a C vacancy near the interface of SiO2 on 4H-SiC(11-20), 3.8 Å into the 4H-SiC from interface 2, at a site bonded to 4 Si by HSE (remark: one site in one model; a nearby site is lower; a lower state of another sort isn't counted; includes a wider rearrangement of the stack; this method missed its lab check) => effective correlation energy U (charge +1) -0.52 eV, effective correlation energy U (charge 0) 2.07 eV
an interstitial O2 molecule in amorphous In-Ga-Zn oxide (In:Ga:Zn = 3:1:1), at a site beside a void where it rests at charge 0 as a triplet O2 molecule, with O bonded to In at 2.59 Å, and O bonded to no metal by DD-PBE0 (remark: a learned potential made the glass; not checked against measurements, and a related check on crystals missed; one site in one model; includes a lasting rearrangement of the glass) => effective correlation energy U 0.37 eV
oxygen interstitial defect in a-Ga-Zn-O, Ga/Zn = 1/1, local structure when q = 0: peroxide unit, O–Ga/O–Zn = 1.91/2.00 Å for one O and 1.89/2.32 Å for the other by HISS (remark: a learned potential made the glass; not checked against measurements, and a related check on crystals missed; a single hole may be bound too weakly; one site in one model; a lower form of another sort isn't counted) => effective correlation energy U -1.29 eV
substitutional N at the O site in a-InGaZnO with In:Ga:Zn = 5:1:6, O site with Ga–O = 1.84 Å and In–O = 2.06, 2.16 Å before defect formation by HSE (remark: a learned potential made the glass; not checked against measurements, and a related check on crystals missed; a single hole may be bound too weakly; one site in one model) => effective correlation energy U 0.42 eV
nitrogen substituting for oxygen in amorphous InGaZnO4 with a low density of 4.75 g/cm³, O site with Ga–O = 1.84 Å and In–O = 2.04, 2.11 Å before defect formation by HSE (remark: a learned potential made the glass; not checked against measurements, and a related check on crystals missed; a single hole may be bound too weakly; one site in one model) => effective correlation energy U 0.88 eV
an N vacancy near the interface of Si2N2O on Si(001), 2.6 Å into the amorphous Si2N2O from interface 2, at a site bonded to 3 Si by TASK (remark: one site in one model; the defect moves or rebonds away from this site; a lower state of another sort isn't counted; the same calculation in HSE06 missed its lab check) => effective correlation energy U (charge 0) 0.70 eV
O_i in a-In-Ga-Zn-O (In:Ga:Zn = 5:1:3), at a site where it rests at charge 0 as a peroxide ion, with O bonded to In at 2.15 Å, In at 2.15 Å, Ga at 2.33 Å, and O bonded to Ga at 1.91 Å, In at 2.51 Å by HSE06 (relaxed in HSE06) (remark: a learned potential made the glass; not checked against measurements, and a related check on crystals missed; one site in one model) => effective correlation energy U -0.63 eV
substitutional N on the O site in amorphous In-Zn-O (In:Zn = 2:1), at an O site originally bonded to Zn at 1.87 Å, In at 2.04 Å, Zn at 2.05 Å by HISS (remark: a learned potential made the glass; not checked against measurements, and a related check on crystals missed; a single hole may be bound too weakly; one site in one model) => effective correlation energy U 0.48 eV
an O vacancy near the interface of amorphous HfO2 on amorphous InGaZnO4, 6.5 Å into the amorphous InGaZnO4 from interface 2, at a site bonded to 1 Ga + 1 In + 1 Zn by TASK (remark: one site in one model; a nearby site is lower; a lower state of another sort isn't counted; a lower structure may be missing; the same calculation in HSE06 missed its lab check) => effective correlation energy U (charge +1) -0.81 eV
O-vacancy defect near the interface of an amorphous ZrO2 film on amorphous Al2O3, site in the amorphous ZrO2 film, 3.1 Å off interface 2, CN = 2 (Zr) by HISS (remark: one site in one model; not converged with the cell's size; a lower structure may be missing; the same calculation in HSE06 missed its lab check) => effective correlation energy U (charge +1) 0.58 eV
H_i near the a-Al2O3/a-SiO2 interface, site in a-Al2O3 at 2.5 Å from interface no. 2, bound to 1 O in the +1 state and to 2 Al in the -1 state by r²SCAN (remark: one site in one model; its depth differs with its charge; the same calculation in HSE06 missed its lab check) => effective correlation energy U (charge 0) -2.94 eV
substitutional N on the O site in amorphous Ga-Zn-O (Ga:Zn = 2:1), at an O position whose bonds measured 1.82 and 1.84 Å to Ga and 1.95 Å to Zn before the defect was introduced by DD-PBE0 (remark: a learned potential made the glass; not checked against measurements, and a related check on crystals missed; a single hole may be bound too weakly; one site in one model) => effective correlation energy U 0.57 eV